| Compound | Case | Method | Remark | Result |
|---|---|---|---|---|
| hydroxylated monoclinic ZrO2 (-111) facet with 4.5 μ-OH groups per nm² | surface Zr atom (bonded to 6 O, and to S of the adsorbate; 1.6 Å below the adsorbate-free surface's top heavy atom) beside intact adsorbed MeSH, at a coverage of 0.75/nm² | PBEsol ΔSCF on r2SCAN+rVV10 geometries | its lab check passed, but had no case like this; at best metastable, as a reacted form is lower; less sure for a transition metal in a compound | Zr 3d5/2 BE shift from the substrate signal -0.26 eV |
| hydroxylated hexagonal La2O3(0001), with 10.0 OH per nm² | Zr atom (in C7H12NOZr; bonded to O, N and 5 C, and to 3 O of the surface) of the adsorbed product of the step O-Zr(C5H5)(NMe2)2* + H2O → O-Zr(C5H5)(NMe2)(OH)* + HNMe2 (earlier: ZrCp(NMe2)3 binds at O-H and loses NMe2 as HNMe2), coverage 0.83 per nm² | HSE06 ΔSCF on r2SCAN+rVV10 geometries | not checked against measurements; one of several forms of this termination; the surface is metastable, as it has a lower form; the product may have lower forms; a little less sure, as it converged slowly; less sure for a transition metal in a compound | Zr 3d5/2 CLS relative to gas-phase ZrCp(NMe2)3 reference (Zr bonded to 3 N and 5 C) -0.75 eV |
| hydroxylated monoclinic HfO2 (001) facet with 7.6 μ-OH groups per nm² | Zr atom (in C9H17N2Zr; bonded to H, 2 N and 6 C, and to 3 O of the surface) of the adsorbed product of the step O-H* + ZrCp(NMe2)3 → O-Zr(C5H5)(NMe2)2* + HNMe2, at a coverage of 0.95/nm² | PBEsol ΔSCF on r2SCAN+rVV10 geometries | not checked against measurements; the product may have lower forms; less sure for a transition metal in a compound | Zr 3d5/2 CLS relative to gas-phase ZrCp(NMe2)3 reference (Zr bonded to 3 N and 5 C) 0.96 eV |
| bare a-Al2O3 surface | Zr atom (in Cl3Zr; bonded to 3 Cl, and to 2 O of the surface) of reacted ZrCl4 (split into Cl3Zr (on Al and O) and Cl (on Al)), at a coverage of 0.90/nm² | r2SCAN ΔSCF on r2SCAN+rVV10 geometries | not checked against measurements; one small patch, and a learned potential made the glass; other products may be lower; less sure for a transition metal in a compound | Zr 3d5/2 binding energy shift relative to Zr bonded to 4 Cl in gas-phase ZrCl4 -0.66 eV; Zr 3d5/2 CLS in the initial-state approximation, relative to Zr bonded to 4 Cl in an isolated ZrCl4 molecule 0.14 eV; final-state term of ΔBE(Zr 3d5/2) vs. gas-phase ZrCl4 (reference Zr bonded to 4 Cl) -0.80 eV |
| pristine GaN(10-10) | Zr atom (bonded to 4 Cl, and to 2 N of the surface) of intact adsorbed ZrCl4, at a coverage of 1.01/nm² | HSE06 ΔSCF on r2SCAN+rVV10 geometries | not checked against measurements; less sure, as electrons probably drifted into a level that the hole pulls down; less sure for a transition metal in a compound | Zr 3d5/2 binding energy shift relative to Zr bonded to 4 Cl in gas-phase ZrCl4 -2.15 eV |
| non-crystalline Ta2O5 carrying 4.7 OH per nm² of surface | Zr atom (in C6H18N3Zr; bonded to 3 N, and to 2 O of the surface) of the adsorbed product of the step O-H* + Zr(NMe2)4 → O-Zr(NMe2)3* + HNMe2, at a coverage of 0.79/nm² | HSE06 ΔSCF on r2SCAN+rVV10 geometries | not checked against measurements; one small patch, and a learned potential made the glass; the surface is metastable, as it has a lower form; the product may have lower forms; less sure for a transition metal in a compound | Zr 3d5/2 CLS relative to Zr bonded to 4 N in gaseous TDMAZ 0.13 eV |
| unfunctionalized (10-10) face of ZnO in the wurtzite structure | Zr atom (in C6H18N3Zr; bonded to 3 N, and to 2 O of the surface) of the adsorbed product of the step Zr(NMe2)4 → Zr(NMe2)3* + NMe2*, at a coverage of 0.75/nm² | PBEsol ΔSCF on r2SCAN+rVV10 geometries | not checked against measurements; the product may have lower forms; less sure for a transition metal in a compound | Zr 3d5/2 CLS relative to Zr bonded to 4 N in gaseous TDMAZ 1.27 eV |
| β-Si3N4(0001) carrying 6.0 F nm⁻² and 6.0 NH nm⁻² | Zr atom (bonded to 4 Cl, and to F of the surface) of intact adsorbed ZrCl4, at a coverage of 0.67/nm² | r2SCAN ΔSCF on r2SCAN+rVV10 geometries | not checked against measurements; less sure, as electrons probably drifted into a level that the hole pulls down; less sure for a transition metal in a compound | Zr 3d5/2 binding energy shift relative to Zr bonded to 4 Cl in gas-phase ZrCl4 -1.11 eV; final-state term of ΔBE(Zr 3d5/2) vs. gas-phase ZrCl4 (reference Zr bonded to 4 Cl) -0.88 eV |
| bare Ge(100) slab with p(2×2) dimer buckling | Zr atom (in C6H18N3Zr; bonded to 3 N, and to 2 Ge of the surface) of the adsorbed product of the step Zr(NMe2)4 → Zr(NMe2)3* + NMe2*, at a coverage of 0.78/nm² | r2SCAN ΔSCF on r2SCAN+rVV10 geometries | not checked against measurements; the product may have lower forms; less sure, as electrons probably drifted into a level that the hole pulls down; less sure for a transition metal in a compound | Zr 3d5/2 CLS relative to Zr bonded to 4 N in gaseous TDMAZ 0.18 eV; final-state (screening) part of the Zr 3d5/2 shift (relative to Zr bonded to 4 N in gaseous Zr(NMe2)4) -2.05 eV |